- reactant complex of the gas-phase reaction MoO2Br2 + cyclo[NHSiH2NHSiH2] → MoO2(cyclo[NSiH2NHSiH2])Br + HBr, singlet; second reactant: a molecular model of a silazane ring of two Si; surface modeled: silicon nitride: PBE0-D3(BJ)//ωB97X-D3(BJ) (remark: not checked against measurements; a structure keeps a stray imaginary mode) relative enthalpy at 298 K (vs. separated reactants) -55.6 kJ mol⁻¹
- the reactant complex of the gas-phase reaction HfCpCl3 + Si(O)(OSiH3)2 → Hf(OSiCl(OSiH3)2)CpCl2, singlet; second reactant: a molecular model of a silanone, which is an Si=O; surface modeled: silica: ωB97M-V//ωB97X-D3(BJ) (remark: not checked against measurements) relative enthalpy at 298 K (vs. separated reactants) -98.3 kJ mol⁻¹
- the reactant complex of the gas-phase silylation InCl3 + SiHCl3 → In(SiCl3)Cl2 + HCl, singlet: PW6B95-D3(BJ)//ωB97X-D3(BJ) (remark: not checked against measurements) relative enthalpy at 298 K (vs. separated reactants) -29.3 kJ mol⁻¹
- ligand-transfer intermediate in the gas-phase reaction NbCl5 + AlI3 → NbCl4I + AlClI2, on the singlet surface, new bonds made with the old ones still present: PBE0-D3(BJ)//ωB97X-D3(BJ) (remark: not checked against measurements) relative enthalpy at 298 K (vs. separated reactants) -89.1 kJ mol⁻¹